Calculated properties

crystal; space group; system; theory; remark; result
SiC (4H polytype, (0001) surface, each top Si singly H-terminated); -; "etch step (*C)2SiH2 + H(g) → (*C)SiH2• + *CH (H• breaking the Si-C back bond, from the C side; once the site has reacted with 1 H2), simulation cell of 0.98 nm²"; HSE06-D3(BJ)//r2SCAN+rVV10; "not checked against measurements; on the hexagonally stacked one of this polytype's two terraces"; reaction energy from separated reactants to product at the most favorable site found -0.46 eV
ZnInGaO4; R3m; V on Zn's site, ordered model, charge +1, 2 unpaired electrons, no free-carrier scattering, averaged over directions; r2SCAN + T-matrix and Boltzmann transport; "this method missed its lab check on dopants that give free carriers; the defect's scattering is probably a little low; leaves out scattering by the defect's spin or reorientation; the real, disordered material conducts heat much less well"; defect density required to reduce the lattice thermal conductivity by 10% at 300 K 2.3e+20 cm⁻³
the gas-phase protolysis Mo(CH3O)Cl3 + CH3OH → Mo(CH3O)2Cl2 + HCl; -; -; CCSD(T)//ωB97X-D3(BJ); the same calculation in ωB97M-V missed its lab check on transition metals' reaction enthalpies; ΔH_rxn at 298 K 8.6 kJ/mol
indium(III) phosphide; F-43m, no. 216; P-site O in the core of the 90° P-core Shockley partial, Burgers vector 1/6⟨112⟩, line along ⟨110⟩, glide plane (111), core structure: glide set, with the double-period reconstruction, one defect per 16.7 Å of line; r2SCAN meta-GGA; -; "d_NN(O), bulk, q = +1 2.35 Å; Löwdin partial charge of O in the bulk for the +1 charge state -0.72 e"
amorphous oxide of Ga and Zn in the atomic ratio 1:1; -; "Ga atom (bonded to 4 O; 3.74 Å from the defect) at interstitial H (charge +1; as a hydroxyl; nearest metals Zn at 2.3 Å, Ga at 2.6 Å, Ga at 2.6 Å, Zn at 2.6 Å and Zn at 2.7 Å)"; r2SCAN meta-GGA; "not checked against measurements; a learned potential made the glass; without the cell's charged background, about 0.2 eV higher per unit of positive charge; with the core hole its sign may differ"; "Ga 1s binding energy shift without final-state effects, relative to the Ga average in the defect-free film 0.28 eV; ΔE_B(Ga 1s, initial state) with respect to the same site in the defect-free cell 0.06 eV"
Rh on Ta's site in amorphous TaC; -; mean over sites; RPBE on r2SCAN geometries; "not checked against measurements; a learned potential made the glass; some hops don't start from their lowest state; sites were chosen for an easy hop of the host's atom"; "binding energy to a neighboring Ta vacancy (positive = attractive) -0.42 eV; vacancy-mechanism activation energy referenced to Ta self-diffusion, ΔE_m − E_b with E_b positive for attraction -0.32 eV"
diamond-cubic Ge; Fd-3m; Bi on Ge's site next to a vacancy of Ge, at the measured lattice, charge 0, spin 1/2, about Cs symmetry, nucleus: Bi with 3 Ge at 2.76 to 2.77 Å, part of the defect, 3.28 Å from the atom with the most spin; HSE06 hybrid DFT; "probably depends on the cell's size; sensitive to the k-mesh; rough, as it's sensitive to the k-mesh; the isotropic part lacks core polarization"; "Fermi contact hyperfine coupling of ²⁰⁹Bi 67.5 MHz; anisotropic ²⁰⁹Bi hyperfine constant b (A∥ = a + 2b) 16.0 MHz"
adatom of vanadium on free-standing monolayer 2H-WS2; -; -; dielectric-dependent range-separated hybrid r2SCAN; "a charge is only barely stable; such values missed their lab check"; "ε(+2/+1) − E_v 0.13 eV; E_c − ε(+2/+1) 2.79 eV; absolute (+2/+1) transition level (vacuum level = 0) -6.30 eV"